DFT results

1. bare Cu(111), band of the C-H stretch of CH bonded to two C (one mode per cell) at the reacting site after the step RuCp2 → Ru(C5H5)* + C5H5*, 0.9 nm² cell: DFT-PBEsol (remark: the product may have lower forms) mean length of the stretching bonds 1.100 Å
2. silicon carbide in F-43m, Si-site Ge at the Si core of the 90° Lomer dislocation, Burgers vector 1/2⟨110⟩, line along ⟨110⟩, glide plane (001), core structure: 5/7 ring, one defect per 12.3 Å of line: HSE06 on r²SCAN geometries (remark: not checked against measurements; the crystal between the cell's cores is strongly sheared) most stable charge state (at the core, Fermi level at mid-gap) 0.00 e, most stable charge state (in the bulk, Fermi level at mid-gap) 0.00 e
3. quicklime in Fm-3m, in shear on (111) along [11-2], other stresses relaxed: DFT (r2SCAN) (remark: this method missed its lab check; in r2SCAN an instability sets in before the peak) ideal shear strength (first peak of the true stress) 22.3 GPa, ratio of the ideal strength to the shear modulus 0.267
4. interstitial O in the subsurface of Ni/Si-terminated NiSi(010), axes b < a < c, the most weakly bound atom of an adsorbed layer of 5.2 O atoms/nm² (3 per cell), with the others left on the surface, most stable site 2.15 to 4.3 Å deep: rev-vdW-DF2 (remark: this method missed its lab check on pure metals; metastable, as a structure with a displaced host atom lies lower) energy relative to O on the surface 3.07 eV
5. beta-Ga2O3 in C2/m, Mg on Ga's site next to interstitial Ga, charge +1, spin 1/2, on the Ga site with 6 O at a mean 2.00 Å, about C1 symmetry: DD-PBE0 on HSE06 geometries (remark: this charge is never the stable one) net spin on all the Ga atoms 0.51 electrons, net spin on all the Mg atoms 0.00 electrons, net spin on all the O atoms 0.49 electrons
6. amorphous In-Zn-O with In:Zn = 1:3, Zn atom (with a share of the trapped electrons; neighbours O at 1.98, 2.06 and 2.15 Å; nearest metal Zn at 2.44 Å; 1.75 Å from the defect) at an O vacancy with one H 3.7 Å away (charge -1; as H on metal; the missing O was bonded to 4 Zn; the metals nearest to the vacant site are Zn at 1.3 Å, Zn at 1.7 Å, Zn at 1.7 Å, Zn at 2.8 Å and In at 3.3 Å): HSE06 on r²SCAN geometries (remark: such values missed their lab check; a learned potential made the glass; it may ionize in a larger cell; metals trap two of the electrons, and in HSE06 such forms are almost never as stable as charge +1; includes a lasting rearrangement of the glass) quadrupole coupling C_Q of ⁶⁷Zn -23.6 MHz, field-gradient asymmetry η 0.36
7. AlCl2* + CuCl* → AlCl3* + Cu* over the Al/Cu-terminated (101) face of theta-CuAl2: RPBE//rev-vdW-DF2 (remark: this method puts whole depositions too far uphill) reaction energy (each species adsorbed separately) -0.21 eV
8. decomposition of surface-bound BH3 to surface-bound BH2 and H on Ru(10-15) with 11.8 coadsorbed B atoms per nm², 1.35 nm² cell: RPBE//rev-vdW-DF2 (remark: not checked against measurements) reaction energy (each species adsorbed separately) -0.13 eV
9. HfB2 in P6/mmm, Al on Hf's site: RPBE on r²SCAN geometries (remark: not checked against measurements; may not be converged with the cell's size) solution energy (against bulk Al and bulk Hf) 3.39 eV
10. a free-standing (100) film of 6 cation layers cut from antipolar orthorhombic (Pbca) ZrO2, indexed on a 10.1 × 5.3 × 5.1 Å cell, with 4 H2O taken up on each face per 27 Å² cell: HSE06 on r²SCAN+rVV10 geometries (remark: the same calculation in r2SCAN+rVV10 missed its lab check; the bare film is only metastable) energy change from the bare film (per H2O taken up, negative if favorable) -1.000 eV
11. bare InP(110) surface, surface In atom (bonded to 3 P, and to F of the adsorbate; 0.3 Å below the adsorbate-free surface's top heavy atom) beside the adsorbed product of the step WF6 → WF5* + F*, coverage 0.68 per nm²: PBEsol ΔSCF on r²SCAN+rVV10 geometries (remark: its lab check passed, but had no case like this; the product may have lower forms) core-level In 3d5/2 binding-energy shift (relative to the substrate's own line) -0.08 eV
12. BPSG with an atomic ratio B:P:Si = 3:2:14 (modeled as Si28B6P4O75), reaction Si-O + H2S → Si-SH + H-O of one molecule with one Si-O bond, at one 1.66 Å bond picked for a low transition state, with the attacked Si bonded to 4 O, and the leaving O to 1 P and 1 Si at an angle of 123° to the bond: transition-state theory on r²SCAN+rVV10 (remark: not checked against measurements; the glass is a bond-switching model; other bonds change too; may be several orders of magnitude too high; includes a lasting rearrangement of the glass; no tunnelling or back reaction) log10 of the rate per bond in s⁻¹ (in equilibrium with the gas at 1 bar, 25 °C) -13.1
13. GaN(10-10) whose top Ga and N atoms carry one NH2 and one H respectively, after F has displaced 2.0 NH2 per nm², reaction NH2(surface) + 1/2 F2(g) → F(surface) + 1/2 N2(g) + H2(g), 0.99 nm² cell: RPBE//r²SCAN+rVV10 (remark: not checked against measurements) mean reaction energy (from zero up to this coverage) -2.99 eV
14. Si3H8_ad → SiH3SiH2_ad + SiH3_ad on Br-precovered TaSi2(10-12) (Si-term., 7.9 Br_ad/nm²), 1.53 nm² cell: optB88-vdW//rev-vdW-DF2 (remark: the same calculation in rev-vdW-DF2 missed its lab check on clean surfaces' barriers; the surface itself rearranges; an adsorbed state may be short-lived; it may split as it lands; the layer has a lower arrangement that the search missed; the layer rearranges into a higher form than its reference, and a lower one may exist; may include a further rebuilding of the surface; only an estimate, as no saddle converged) activation barrier from the adsorbed reactant 2.72 eV
15. In-Ga-Zn oxide (amorphous, 5:1:3 metal atomic ratio), O atom (bonded to 3 In and 1 Zn; 3.33 Å from the defect) at an O vacancy (charge +2; the missing O was bonded to 2 In and 2 Zn; nearest metals In at 2.1 Å, Zn at 2.4 Å, In at 2.6 Å, Zn at 2.8 Å and Zn at 2.8 Å): HSE06 on r²SCAN geometries (remark: such values missed their lab check; a learned potential made the glass; includes a lasting rearrangement of the glass) quadrupole coupling C_Q of ¹⁷O -2.01 MHz
16. germanium-doped cubic BN (space group F-43m), 3.12% N-site substitution, 2.7×10²¹ cm⁻³, periodic array of neutral dopants, at the undoped r2SCAN lattice, site symmetry 3m, no spin-orbit coupling: TASK on r²SCAN geometries (remark: not checked against measurements; another form is close in energy, and other methods may prefer it; one dopant per cell can't show mixed charge states) number of free carriers per dopant in the host's bands 0.00